Calculated properties

With optB88-vdW, we obtain for Bi2GeSnTe5 [R3m] (+3% shear deformation between [1-100] and [0001]) an E_strain of 0.612 meV atom⁻¹ and a tangential stress of 0.109 GPa.
With PET-OMat-S+D3(BJ) (machine-learned potential), we obtain for AsBrCd2 [P3m1] (remark: doubtful: the cell is unstable against strain in DFT) a c44 of 3.14 GPa, a Poisson's ratio from the Hill-averaged bulk and shear moduli of 0.379, a longitudinal sound velocity v_l (polycrystalline) of 2.772 km s⁻¹, a polycrystalline shear wave velocity of 1.222 km s⁻¹ and a Debye temperature Θ_D from the average sound velocity of 130.7 K.
With r²SCAN+D3(BJ), we obtain for cubic BaCl2 [Fm-3m] a ΔE (vs. P-62m phase) of 6.11 meV atom⁻¹.
With LDA, we obtain for HfPtS2Se2 [P2/m] (remark: doubtful) an electron effective mass m* of 0.43 mₑ.